DFT results

formula, space group, system, functional, result
LiY2AuO2Te2, P-4m2, +2.4% axial strain in the [100] direction, r2SCAN, lowest optical phonon frequency at Γ (imaginary shown as negative) 25.59 cm-1
Y4NS3, I4/mmm, -, PBEsol, lowest optical phonon frequency at Γ (imaginary shown as negative) 85.01 cm-1; ρ_ph(300 K) in the ab plane 24.46 micro-ohm cm; c-axis electron-phonon resistivity at 300 K 36.27 micro-ohm cm; electron-phonon coupling parameter 0.573; electronic mean free path at T = 300 K 5.599 nm
ordered Ba0.5Ca0.5Mg, P4/mmm, -, HSE06, lowest optical phonon frequency at Γ (imaginary shown as negative) 14.29 cm-1
ScSO, Cmce, -, PET-MAD-S 1.6+D3(BJ) (machine-learned potential), lowest optical phonon frequency at Γ (imaginary shown as negative) 104.7 cm-1